Simulation summary

| formula | case | method | mean bond length ⟨r⟩ of the stretching bonds [Å] |
|---|---|---|---|
| α-cristobalite SiO2(101) surface with 4.9 single silanol groups per nm² | band of the O-H stretch of hydrogen-bonded OH bonded to Hf and Si (one mode per cell) at the reacting site before the step O-HfCl3* + H → O-HfCl2* + HCl (earlier: HfCl4 binds at O-H and loses Cl as HCl), cell covering 1.6 square nanometres | DFT (PBEsol) | 0.998 |